DFT results

compound  case  method  remark  length of the newly formed Ti-Br bond in the product [Å]
bare (001) face of tetragonal-phase SrTiO₃, terminated by a TiO₂ plane  etch step *Ti + *OH + HBr(g) → *Ti-Br + H2O(g) (HBr turning OH into H2O, with its Br going to Ti; once the site has reacted with 1 HBr), 1.21 nm² supercell  r²SCAN+rVV10  the reference surface relaxed to a lower form  2.67